DFT results

crystal  space group  theory  E_form [eV/atom]
Mg2GeSe4  I-42m  r2SCAN+rVV10  -0.93
diamond-cubic germanium  Fd-3m  r2SCAN+rVV10  0.00
Sr3Te2O9  P63/mmc  r2SCAN meta-GGA  -2.14
nickel tin fluoride (NiSnF4)  C2/c  HSE06 hybrid DFT  -2.35
Ag2ZnSiTeS3  Cm  r2SCAN meta-GGA  -0.47
calcium lanthanum sulphide (CaLa2S4)  I-42d  r2SCAN+rVV10  -2.52
HgGaSbTe  R3m  HSE06 hybrid DFT  -0.26
ThCu3 intermetallic  P63/mmc  r2SCAN meta-GGA  -0.09
IrPt7  Fm-3m  r2SCAN meta-GGA  0.05
lead titanium tin oxide (PbTi2SnO6)  P4mm  r2SCAN meta-GGA  -2.51
zirconium tantalum nitride (ZrTaN2)  P4/mmm  DFT-LDA  -1.69
ferric antimonate (FeSbO4)  Cmmm  r2SCAN+U  -1.69